According to optB88-vdW//rev-vdW-DF2, the reaction SiCl* → Cl* + Si* on Ru(0001) (remark: the same calculation in rev-vdW-DF2 missed its lab check) has an activation barrier from the adsorbed reactant of 0.47 eV.

At the optB88-vdW//rev-vdW-DF2 level, CCHCO(ads) → CHC(ads) + CO(ads) on Mo(110) (remark: the same calculation in rev-vdW-DF2 missed its lab check) shows an activation barrier from the adsorbed reactant of 0.77 eV.

At the rev-vdW-DF2 level, the reaction NHNH* → NHN* + H* on Rh(111) (remark: this method missed its lab check) shows an activation barrier from the adsorbed reactant of 0.86 eV and an energy of the transition state relative to the gas-phase reactant of -1.15 eV.